* orthorhombic Pr2Ni2Sn (space group Immm), (001)-oriented surface: DFT-r2SCAN non-dissociative N2 adsorption energy with the r2SCAN functional -0.59 eV
* hexagonal Zr5Sn3O (space group P63/mcm): DFT-r2SCAN surface energy for the energetically favored orientation and termination 0.96 J/m^2, work function Φ for the most stable facet and termination 4.02 eV
* TiTe7S16 (space group R-3m): HSE06+D3 E_form -0.06 eV/atom
* hexagonal Sc6NiTe2 (space group P-62m): r2SCAN+rVV10 magnetic moment 0.07 μB/atom
* rhombohedral Sr3Y(BO3)3 (BOYS) (space group R-3), Na_{i}: DFT-r2SCAN Na binding energy (one added atom) -2.59 eV, intercalation voltage for one added Na atom -2.59 V, change in cell volume induced by one extra sodium atom 11.2 Å³, M_tot(host cell + one Na atom) − M_tot(host cell) 1 Bohr magnetons
* tetragonal CdZnSi2P4 (space group I-4): DFT-HSE06 E_form -0.32 eV/atom
* hexagonal Sc4Al3C6 (space group P63/mmc): DFT-r2SCAN ρ 3.49 g cm⁻³, energy relative to competing phases 200 meV/atom, cohesive energy (E_coh) 5.96 eV/atom, DOS at the Fermi level 0.48 per eV per atom
* orthorhombic LiBaGe2 (space group Pnma): r2SCAN+rVV10 ρ 4.75 g cm⁻³, energy relative to competing phases -29 meV/atom, cohesive energy (E_coh) 3.62 eV/atom, DOS at the Fermi level 0.22 per eV per atom
* hexagonal MgAu2Ga (space group P63/mmc), (21-30)-oriented surface: DFT-r2SCAN surface energy γ 1.04 J/m^2
* rhombohedral Zn2InSbO6 (space group R3): an optimally tuned hybrid with spin-orbit coupling computed VBM–CBM gap 3.68 eV
* monoclinic CaAs2P (space group C2/m): r2SCAN+rVV10 E_form -0.71 eV/atom
* monoclinic Ca3NbV12O32 (space group C2/m): r2SCAN+U cell volume per atom 13.1 Å³ per atom